{"compound": "4H-carborundum", "space_group": "P6₃mc, No. 186", "system": "magnesium–carbon defect pair (Mg_Si–Cᵢ), ground-state configuration in each charge state", "method": "DD-r2SCAN", "remark": "not checked against measurements", "trace of the relaxation volume tensor for q = -2, EF at the VBM [Å³]": 18.4, "charge-state -2 relaxation volume, Fermi level pinned to the conduction band edge [Å³]": 17.4, "gradient of formation energy against tensile biaxial strain, (001) plane, charge -2, p-type limit (EF at VBM) [meV/%]": -455, "strain derivative of the defect formation energy for uniaxial stress along [100] (tensile strain positive), charge state -2, EF at the VBM, minimum over defect orientations [meV/%]": -301, "strain coefficient of the formation energy (tension positive) for uniaxial loading along [100] with free lateral relaxation, most positive over orientations, charge -2, Fermi level at EV [meV/%]": -122}